Simulation summary

## monoclinic ZrO2, point defect Hg_Zr, charge -1, spin 1/2, about C1 symmetry, nucleus: O with 3 Zr at 2.15 to 2.25 Å and 1 Hg at 2.22 Å, 4.37 Å from the atom with the most spin
HSE results
remark: this charge is never the stable one
isotropic ¹⁷O hyperfine coupling a: -26.8 MHz
axial ¹⁷O hyperfine coupling b (A∥ = a + 2b): -14.6 MHz
quadrupole coupling eQVzz/h of ¹⁷O: -3.22 MHz
field-gradient asymmetry η: 0.11
net spin on the atom (in its Voronoi cell): 0.086 electrons
net s spin on the atom (in its PAW sphere): 0.004 electrons

## (2×2)-O_fcc/Ir(111) at θ_O = 0.25, surface Ir atom (bonded to 9 Ir, and to I of the adsorbate; 1.2 Å below the adsorbate-free surface's top heavy atom; one of 5 alike) beside reacted TiI4 (split into I3Ti (on Ir and O) and I (on Ir)), coverage = 0.98/nm2
r²SCAN on r²SCAN+rVV10 geometries results
remark: other products may be lower
Bader charge of Ir (ground state): -0.05 e
Bader charge of Ir (with the core hole, counting its charge): -0.21 e
range of the initial-state Ir 4f7/2 shifts over the like atoms (highest less lowest): 0.24 eV

## amorphous In-Ga-Zn-O (In:Ga:Zn = 5:1:6), O atom (bonded to 1 In and 2 Zn at 1.90 to 2.09 Å), pristine structure from quench run 6
r²SCAN with semicore states results
remark: such values missed their lab check; a learned potential made the glass
quadrupole coupling C_Q of ¹⁷O: -3.17 MHz

## rhombohedral BaTiO3 (#160), point defect Pd_Ba
r²SCAN with HSE06 band edges results
remark: less sure for a partly filled d or f shell; a charge may not be stable; the host's gap is unsure
transition level above valence band (+2/+1): 1.22 eV
transition level below conduction band (+2/+1): 2.74 eV
transition level above valence band (+1/0): 1.38 eV
transition level below conduction band (+1/0): 2.58 eV

## WF6 on GaN(10-10) (F on every top Ga, H on every top N, one each), coverage 1.01 × 10¹⁴ cm⁻², molecular state
rev-vdW-DF2//r²SCAN+rVV10 results
remark: not checked against measurements
adsorption energy (negative if bound): -0.34 eV

## amorphous SiO2 with 4.1 F per nm², ligand transfer F* + GeCl4 → Cl* + GeFCl3, which hands Cl to a top Si atom (originally bonded to 3 O and 1 F), 1.45 nm² cell
ωB97M-V//r²SCAN+rVV10 results
remark: not checked against measurements; one patch of a glass that a learned potential made; the surface is metastable, as it has a lower form
adsorption energy before reaction (negative if bound): -0.59 eV
reaction energy (from the separated reactants to the separated products): 0.64 eV
reaction energy (from the separated reactants to the adsorbed products, before desorption): 0.44 eV
desorption energy of the gaseous product: 0.20 eV

## unpassivated a-Al2O3, one impact of a neutral 35 eV Ar atom, along the surface normal, aimed 0.1 Å off the outermost atom (O), line of flight 0.10 Å from O at the top and 1.49 Å from Al 0.5 Å down from the top, substrate at 0 K, depths positive below the host's highest atom, negative above
r²SCAN molecular dynamics results
remark: one trajectory, not a mean; a learned potential made the glass
depth of the projectile (at 1 fs): -3.32 Å
depth of the projectile (at 6 fs): -2.67 Å
depth of the projectile (at 11 fs): -2.03 Å
depth of the projectile (at 17.2 fs): -1.31 Å
depth of the projectile (at 19.5 fs): -1.10 Å
depth of the projectile (at 25.8 fs): -0.68 Å

## amorphous Ga-Zn oxide (Ga:Zn = 1:5), O atom (bonded to 1 Ga and 3 Zn at 1.86 to 2.14 Å), defect-free, quenched sample 6
LAK on r²SCAN geometries results
remark: such values missed their lab check; a learned potential made the glass
quadrupole coupling C_Q of ¹⁷O: -1.50 MHz

## Ge4SeS3 (#2), point defect Ru_i, ordered structure, atoms exchanged with the bulk elements
r²SCAN+rVV10 with HSE06 band edges results
remark: a lower state may be missing; not checked against measurements
formation energy with Fermi level in mid gap: 1.27 eV
most stable charge with Fermi level in mid gap: 0.00 e

## platinum replacing one molybdenum atom 1.7 Å beneath the silicon-terminated (10-11) face of hexagonal MoSi2
rev-vdW-DF2 results
remark: this method missed its lab check on pure metals
substitution energy (Pt taken from solid Pt, Mo returned to solid Mo): 0.34 eV
segregation energy (from the like site 4.6 Å deep, negative if this site is favored): -0.87 eV

## protolysis reaction In(CH3)3(g) + CH3C(O)OH(g) → In(CH3C(O)O)(CH3)2(g) + CH4(g)
PBE0-D3(BJ)//ωB97X-D3(BJ) results
reaction enthalpy at 298 K: -155.5 kJ/mol

## Al_3 cluster on bare TiSi2(001) with the C54 (Strukturbericht) structure, lowest-energy geometry found, no chemical reaction with the support
r²SCAN+rVV10 results
remark: this method missed its lab check; the thin slab distorts; the surface is metastable, as it has a lower form
energy per atom relative to the bulk metal: -0.03 eV
binding energy per atom against free atoms (positive if bound): 3.77 eV